First-principles data

| formula | method | remark | insulator density [g/cm^3] | high-frequency dielectric constant of the insulator |
|---|---|---|---|---|
| amorphous Mg0.8Ga0.2O1.1 on Si | r2SCAN | a learned potential made the glass; this method failed its lab check | 3.383 | 2.985 |
| a-Ba0.5Si0.5O1.29N0.14 on a gallium nitride substrate | r2SCAN | a learned potential made the glass | 4.087 | 2.817 |